InGaZnO<sub>4</sub> in a low-density amorphous state at 4.75 g/cm³, O atom (bonded to 1 In and 2 Zn; 3.32 Å from the defect) at interstitial H (charge -1; as H on metal; nearest metals In at 1.7 Å, Zn at 3.2 Å, Ga at 3.4 Å, Ga at 3.7 Å and Zn at 3.8 Å)
functional: r²SCAN
remark: not checked against measurements; a learned potential made the glass; usually not the lowest form at this charge; without the cell's charged background, about 0.2 eV higher per unit of positive charge; with the core hole its sign may differ
initial-state O 1s binding energy relative to the average for oxygen in the defect-free film: -0.66 eV
O 1s binding energy shift without final-state effects, relative to the same atom in the absence of the defect: -0.39 eV